DFT results

WMoC [Pnc2] by revPBE -> density of electronic states g(E) within roughly 0.4 eV on either side of the Fermi level 0.532 states/eV per atom
TiNb2MoN4 [Pmm2] by DFT (PBEsol) -> density of electronic states g(E) within roughly 0.4 eV on either side of the Fermi level 0.247 states/eV per atom